First-principles data

Formula & Case & Theory & Remark & Result \\
\hline
bare monoclinic-phase HfO2 (-111) substrate & surface O atom (bonded to H and 2 Hf; donating an H bond to S; 0.1 Å above the adsorbate-free surface's top heavy atom) beside reacted MeSH (split into CH3S (on Hf) and H (on O)), adsorbed at an areal density of 0.76/nm² & HSE06 ΔSCF on r2SCAN+rVV10 geometries & its lab check passed, but had no case like this; other products may be lower & core-level O 1s binding energy (from the vacuum level of the adsorbate-free surface, calibrated to one measured line) 536.83 eV; core-level O 1s binding-energy shift (relative to the substrate's own line) 1.35 eV \\
surface-hydroxylated (0001) α-Al2O3 (areal density of bridging OH = 15.3 nm⁻²) & surface O atom (bonded to 2 Al, and to Hf of the adsorbate; level with the adsorbate-free surface's top heavy atom; O-Al 1.82 to 1.97 Å, O-adsorbate Hf 1.90 Å) beside the adsorbed product of the step O-H* + O-HfCl3* → (O)2HfCl2* + HCl (earlier: HfCl4 binds at O-H and loses Cl as HCl), adsorbed at an areal density of 0.73/nm² & PBEsol ΔSCF on r2SCAN+rVV10 geometries & its lab check passed, but had no case like this; the product may have lower forms & core-level O 1s binding energy (from the vacuum level of the adsorbate-free surface, calibrated to one measured line) 534.69 eV; core-level O 1s binding-energy shift (relative to the substrate's own line) 0.35 eV \\
amorphous InGaZnO4 with a surface OH density of 6.9 nm⁻² & surface O atom (bonded to H and Ga, and to Ti of the adsorbate; 1.2 Å below the adsorbate-free surface's top heavy atom) beside the adsorbed product of the step O-TiCl3* + H2O → O-TiCl2(OH)* + HCl (earlier: TiCl4 binds at O-H and loses Cl as HCl), adsorbed at an areal density of 0.86/nm² & r2SCAN ΔSCF on r2SCAN+rVV10 geometries & its lab check passed, but had no case like this; one small patch, and a learned potential made the glass; the surface is metastable, as it has a lower form; the product may have lower forms & core-level O 1s binding energy (from the vacuum level of the adsorbate-free surface, calibrated to one measured line) 536.61 eV; core-level O 1s binding-energy shift (relative to the substrate's own line) 2.07 eV; initial-state part of the O 1s shift (relative to the substrate's own line) 0.98 eV; final-state (screening) part of the O 1s shift (relative to the substrate's own line) 1.09 eV \\
Si(100)-(2×1), with one Br on each dimer atom & O atom (in Cl2MoO2; bonded to Mo, and to Si of the surface) of reacted MoO2Cl2 (turned into BrCl2MoO2 (with Br from the slab, on Si)), coverage 0.85 per nm² & PBEsol ΔSCF on r2SCAN+rVV10 geometries & its lab check passed, but had no case like this; other products may be lower; less sure, as electrons probably drifted into a level that the hole pulls down & core-level O 1s binding energy (from the vacuum level of the adsorbate-free surface, calibrated to one measured line) 536.29 eV \\
SiO2(101) (α-cristobalite, single SiOH: 4.9 nm⁻²) & O atom (in C2H6O2Sb; bonded to H and Sb; accepting an H bond from O, donating an H bond to O) of the adsorbed product of the step O-Sb(OEt)2* + H2O → O-Sb(OH)(OEt)* + EtOH (earlier: Sb(OEt)3 binds at O-H and loses OEt as EtOH), adsorbed at an areal density of 0.61/nm² & PBEsol ΔSCF on r2SCAN+rVV10 geometries & its lab check passed, but had no case like this; the product may have lower forms; less sure, as electrons probably drifted into a level that the hole pulls down & core-level O 1s binding energy (from the vacuum level of the adsorbate-free surface, calibrated to one measured line) 537.84 eV; core-level O 1s binding-energy shift (relative to the substrate's own line) -0.10 eV \\
hydroxylated m-ZrO2(001) at a bridging OH coverage of 7.5 nm⁻² & surface O atom (bonded to 2 Zr, and to Hf of the adsorbate; 0.2 Å below the adsorbate-free surface's top heavy atom; O-Zr 2.14 to 2.17 Å, O-adsorbate Hf 2.00 Å) beside the adsorbed product of the step O-H* + O-Hf(C5H5)(NMe2)2* → (O)2Hf(C5H5)(NMe2)* + HNMe2 (earlier: HfCp(NMe2)3 binds at O-H and loses NMe2 as HNMe2), adsorbed at an areal density of 0.93/nm² & HSE06 ΔSCF on r2SCAN+rVV10 geometries & its lab check passed, but had no case like this; the product may have lower forms & core-level O 1s binding energy (from the vacuum level of the adsorbate-free surface, calibrated to one measured line) 535.61 eV; core-level O 1s binding-energy shift (relative to the substrate's own line) 0.56 eV \\
(001)-oriented anatase TiO2 after surface hydroxylation (4.7 × 10¹⁴ terminal OH groups/cm²) & O atom (in C12H21O2Ti; bonded to C and Ti; accepting an H bond from O; one of 2 alike) of the adsorbed product of the step O-H* + Ti(C5Me5)(OMe)3 → O-Ti(C5Me5)(OMe)2* + MeOH, adsorbed at an areal density of 0.78/nm² & r2SCAN ΔSCF on r2SCAN+rVV10 geometries & its lab check passed, but had no case like this; the real surface's full reconstruction is left out; the product may have lower forms & core-level O 1s binding energy (from the vacuum level of the adsorbate-free surface, calibrated to one measured line) 536.40 eV; core-level O 1s binding-energy shift (relative to the substrate's own line) 0.74 eV; initial-state part of the O 1s shift (relative to the substrate's own line) -0.32 eV; final-state (screening) part of the O 1s shift (relative to the substrate's own line) 1.06 eV \\
bare wurtzite ZnO(10-10) surface & surface O atom (bonded to 2 Zn, and to Si of the adsorbate; 0.2 Å above the adsorbate-free surface's top heavy atom) beside the adsorbed product of the step Si2Cl6 → SiCl3* + SiCl3* (SiCl3 = trichlorosilyl), adsorbed at an areal density of 0.75/nm² & HSE06 ΔSCF on r2SCAN+rVV10 geometries & its lab check passed, but had no case like this; the product may have lower forms & core-level O 1s binding energy (from the vacuum level of the adsorbate-free surface, calibrated to one measured line) 536.76 eV; core-level O 1s binding-energy shift (relative to the substrate's own line) 1.39 eV \\
bare zinc-blende ZnS(110) & O atom (bonded to H and C, and to Zn of the surface; donating an H bond to S) of intact adsorbed MeOH, adsorbed at an areal density of 0.82/nm² & r2SCAN ΔSCF on r2SCAN+rVV10 geometries & its lab check passed, but had no case like this & core-level O 1s binding energy (from the vacuum level of the adsorbate-free surface, calibrated to one measured line) 538.85 eV \\
Mo(110) surface with a 1/2 ML (2×1) oxygen overlayer in threefold sites & O atom (in ClMoO2; bonded to Mo, and to 2 Mo of the surface) of the adsorbed product of the step MoO2Cl2 → MoO2Cl* + Cl*, adsorbed at an areal density of 0.89/nm² & PBEsol ΔSCF on r2SCAN+rVV10 geometries & its lab check passed, but had no case like this; the product may have lower forms & core-level O 1s binding energy (from the Fermi level, calibrated to one measured line) 530.70 eV \\
In2O3(111) (bixbyite, hydroxylated, bridging OH: 3.4 nm⁻²) & surface O atom (bonded to 3 In, and to Ga of the adsorbate; 0.4 Å below the adsorbate-free surface's top heavy atom) beside the adsorbed product of the step O-GaMe2* + H2O → O-GaMe(OH)* + CH4 (earlier: GaMe3 binds at O-H and loses Me as CH4), adsorbed at an areal density of 0.56/nm² & r2SCAN ΔSCF on r2SCAN+rVV10 geometries & its lab check passed, but had no case like this; the product may have lower forms & core-level O 1s binding energy (from the vacuum level of the adsorbate-free surface, calibrated to one measured line) 534.38 eV; core-level O 1s binding-energy shift (relative to the substrate's own line) 0.51 eV; initial-state part of the O 1s shift (relative to the substrate's own line) 0.21 eV; final-state (screening) part of the O 1s shift (relative to the substrate's own line) 0.30 eV \\
bare Cu2O (111) substrate & surface O atom (bonded to H and 3 Cu; 0.1 Å below the adsorbate-free surface's top heavy atom) beside reacted HF (split into F (on Cu) and H (on O)), adsorbed at an areal density of 0.81/nm² & r2SCAN ΔSCF on r2SCAN+rVV10 geometries & its lab check passed, but had no case like this; another termination may be more stable; the surface is metastable, as it has a lower form; includes a rearrangement of the slab; other products may be lower & core-level O 1s binding energy (from the vacuum level of the adsorbate-free surface, calibrated to one measured line) 537.92 eV; core-level O 1s binding-energy shift (relative to the substrate's own line) 2.19 eV; initial-state part of the O 1s shift (relative to the substrate's own line) 1.00 eV; final-state (screening) part of the O 1s shift (relative to the substrate's own line) 1.19 eV \\